Formula; Symmetry; Case; Method; Density of states within about 0.4 eV of the Fermi level [states/eV per atom]
platinum zinc germanide (Pt2Zn3Ge2); P6_3/mmc; -; HSEsol; 0.232
La4SbAs2Te; P2/m; neutral La vacancy (next to 3 As, 1 Sb and 2 Te), 32-atom cell; MVS; 0.158